At the PBEsol on rescaled r2SCAN geometries level, the complex of an interstitial O atom and a substitutional S_Cu defect in Cu (space group Fm$\bar{3}$m, no. 225) (108-site supercell, 3.19 Å apart, sharing no host neighbours, O beside 6 Cu) (remark: not checked against measurements) shows a binding energy (positive if they attract) of 0.192 eV. According to rev-vdW-DF2 on r2SCAN+rVV10 geometries, one iridium atom on a free-standing graphene sheet with a 21.8° tilt boundary of 5- and 7-membered carbon rings (remark: the same calculation in r2SCAN+rVV10 missed its lab check) has a binding energy (at its deepest site, against the free atom, positive if bound) of 2.22 eV, an energy relative to the free atom (at the transition state for passing through) of 1.37 eV, an energy relative to an adatom on the pristine sheet (at its deepest site) of -0.71 eV and an energy relative to an adatom on the pristine sheet (at the transition state for passing through) of 2.87 eV.